First-principles data

We ran GLLB-SC on HfLi8O6 (R-3) (+3% [0001] uniaxial strain) and found that its hole eff. mass (directional harmonic avg.) is 1.997 m₀.